Computed values

| Crystal | System | Theory | Remark | Elastic modulus C11 [GPa] | Elastic modulus C12 [GPa] | Elastic modulus C13 [GPa] | Elastic modulus C33 [GPa] | Elastic modulus C44 [GPa] |
|---|---|---|---|---|---|---|---|---|
| wurtzite GaN co-doped with Sr (8.33% of cation sites) and Zr (8.33% of cation sites) | σ = 0, monodomain, single SQS configuration, Ga$_{40}$Sr$_4$Zr$_4$N$_{48}$ | r2SCAN | not checked against measurements | 282 | 126 | 101 | 291 | 76 |